a-SiO2 (4.1 Si-CH3/nm²), surface Si atom (bonded to 2 O and C, and to F of the adsorbate; 1.9 Å below the adsorbate-free surface's top heavy atom) beside reacted F2 (split into F (on Si) and CH3F (with CH3 from the slab, with no bond to the surface)), coverage 0.69 per nm²
functional: HSE06 ΔSCF on r2SCAN+rVV10 geometries
remark: its lab check passed, but had no case like this; one small patch, and a learned potential made the glass; other products may be lower
Si 2p3/2 core-level binding energy (CLBE, from the surface's pre-adsorption vacuum level, aligned to one measured peak): 107.75 eV
Si 2p3/2 binding energy shift relative to the substrate peak: -0.35 eV

(100)-oriented Si0.5Ge0.5 (2×1 reconstruction, starting termination of one H per dimer atom, subsequent HCl uptake of 1.6 nm⁻²), recoil ejection of GeH2 from the surface, kick along the outward normal to the group GeH2 as a whole, which has 1 Ge-Ge and 1 Ge-Si bonds to the surface and whose Ge lies 1.82 Å below the highest atom, 1.22 nm² cell at 0 K, one trajectory after a recoil of 5.786 eV
functional: r2SCAN molecular dynamics
m(GeH2) within the atomic spheres at t = 13.99 fs: 0.00 μB
m(GeH2) within the atomic spheres at t = 29.39 fs: 0.00 μB
m(GeH2) within the atomic spheres at t = 49.17 fs: 0.00 μB
m(GeH2) within the atomic spheres at t = 76.61 fs: 0.00 μB
m(GeH2) within the atomic spheres at t = 117.66 fs: 0.00 μB
m(GeH2) within the atomic spheres at t = 166.52 fs: 0.00 μB

Ti in place of one Si atom 0.6 Å below the Si-terminated hexagonal MoSi2(10-11) surface
functional: RPBE on rescaled rev-vdW-DF2 geometries
remark: the same calculation in rev-vdW-DF2 missed its lab check on pure metals
Ti_Si defect formation energy with chemical potentials from solid Ti and solid Si: -0.01 eV
energy change on moving the impurity to this site from an equivalent site 4.5 Å below the surface: -0.58 eV

reaction Hf(N(CH3)2)4* → Hf(CH3NCH2)(N(CH3)2)3* + H* on Hf/N-terminated HfN(100)
functional: rev-vdW-DF2
remark: this method puts whole depositions too far uphill; the program warned about an electronic state
reaction energy E_rxn, non-interacting separate adsorbates: -0.67 eV

an extra Ir atom in amorphous Si3N4, charge 0, mean over cells' lowest sites
functional: r2SCAN
remark: this method missed its lab check; a learned potential made the glass; the guest binds to a flaw of the glass in some cells
NN distance around Ir: 2.03 angstrom

gas-phase dissociative electron attachment e⁻ + SiF3(OSiMe3) → SiF3 + OSiMe3⁻
functional: PBE0-D3(BJ)//ωB97X-D3(BJ)
remark: not checked against measurements
thermochemical onset at 0 K: 3.27 eV

SiCl3N(CH3)2 adsorbate on NbSi2(10-12), Si-terminated
functional: rev-vdW-DF2
remark: this method missed its lab check on binding energies
G_ads (harmonic), 10 Pa, 200 °C: 0.66 eV
G_ads (harmonic), 10 Pa, 300 °C: 0.93 eV
G_ads (harmonic), 10 Pa, 400 °C: 1.20 eV

amorphous In-Ga-Zn oxide (In:Ga:Zn = 2:1:2), O atom (bonded to 1 In and 3 Zn; 3.35 Å from the defect) at an O vacancy holding two H (charge +2; as one H on metal and a hydroxyl; the missing O was bonded to 3 In and 1 Ga; nearest metals Ga at 1.8 Å, In at 2.3 Å, In at 2.5 Å, In at 2.5 Å and Ga at 3.6 Å)
functional: r2SCAN
remark: not checked against measurements; a learned potential made the glass; without the cell's charged background, about 0.2 eV higher per unit of positive charge; with the core hole its sign may differ
initial-state O 1s binding energy relative to the average for oxygen in the defect-free film: 0.04 eV
defect-induced initial-state shift in the O 1s binding energy of the same atom: 0.27 eV